DFT results

r2SCAN-D4//ωB97X-D3(BJ) gives the pre-reactive complex for gas-phase ligand exchange between ScBr₃ and SiF₄ to form ScBr₂F and SiBrF₃ (S = 0) (remark: not checked against measurements) a ΔH_298 with respect to the isolated reactants of -52.6 kJ/mol.

PBE0-D3(BJ)//ωB97X-D3(BJ) gives the pre-reactive complex for the protonolysis reaction InF₃ + H₂O₂ → In(OOH)F₂ + HF in the gas phase (S = 0) (remark: not checked against measurements) a ΔH_298 with respect to the isolated reactants of -92.5 kJ/mol.

PBE0-D3(BJ)//ωB97X-D3(BJ) predicts that the reactant complex of the gas-phase ligand exchange RhCl(PF3)2 + SiH2I2 → RhI(PF3)2 + SiH2ClI (singlet) (remark: not checked against measurements) has a ΔH_298 with respect to the isolated reactants of -93.5 kJ/mol.

r2SCAN-D4//ωB97X-D3(BJ) predicts that the reactant complex of the gas-phase ligand exchange Co(acac)2 + AlH(CH3)2 → CoH(acac) + Al(acac)(CH3)2 (quartet; acac: acetylacetonate) (remark: not checked against measurements) has a ΔH_298 with respect to the isolated reactants of -97.6 kJ/mol.

PBE0-D3(BJ)//ωB97X-D3(BJ) predicts that the post-reactive complex for WCl₅ + Ga(CH₃)₃ → W(CH₃)Cl₄ + Ga(CH₃)₂Cl (ligand exchange, gas phase) (calculated as a doublet) (remark: not checked against measurements; strong spin-orbit coupling is left out) has a ΔH_298 with respect to the isolated reactants of -127.9 kJ/mol.

PW6B95-D3(BJ)//ωB97X-D3(BJ) gives the reactant complex of the gas-phase protolysis Nb(CH3)3Cl2 + HCOOH → Nb(HCOO)(CH3)2Cl2 + CH4 (singlet) (remark: not checked against measurements) a ΔH_298 with respect to the isolated reactants of -29.3 kJ/mol.

ωB97M-V//ωB97X-D3(BJ) predicts that the product complex of the gas-phase protolysis Sc(Me-amd)Cp2 + HI → Sc(Me-amd)CpI + CpH (singlet; Me-amd: N,N'-dimethylacetamidinate) (remark: not checked against measurements) has a ΔH_298 with respect to the isolated reactants of -55.8 kJ/mol.

r2SCAN-D4//ωB97X-D3(BJ) gives the reactant complex of the gas-phase protolysis NiClI + HI → NiI2 + HCl (triplet) (remark: not checked against measurements) a ΔH_298 with respect to the isolated reactants of -42.0 kJ/mol.